Formula; Case; Method; Remark; Hf Bader charge [e]; Total Bader charge of the ligands [e]; Displacement of the Hf atom away from the surface [Å]; d_min(Hf–surface) [Å]; Remaining surface coordination of the Hf atom, ligands excluded
chlorinated m-HfO2(-111) with 9.2 Cl/nm²; "top Hf atom (originally bonded to 4 O and 3 Cl) carrying 1 tfac (the surface has 1 Cl fewer; tfac = trifluoroacetylacetonate), cell area 1.31 nm²"; r2SCAN+rVV10; includes the strain of a crowded layer; 2.61; -0.62; 2.63; 2.03; 3